Simulation summary

crystal & space group & method & partial DOS of Ba 5d states at E$_{F}$ per eV and Ba atom & partial DOS of Ca 3d states at E$_{F}$ per eV and Ca atom & partial DOS of Bi 6s states at E$_{F}$ per eV and Bi atom & partial DOS of Bi 6p states at E$_{F}$ per eV and Bi atom & partial DOS of O 2p states at E$_{F}$ per eV and O atom \\
\hline
barium calcium bismuth oxide (Ba$_{2}$CaBiO$_{5}$) & No. 36 & r²SCAN & 0.011 & 0.015 & 0.20 & 0.030 & 0.12 \\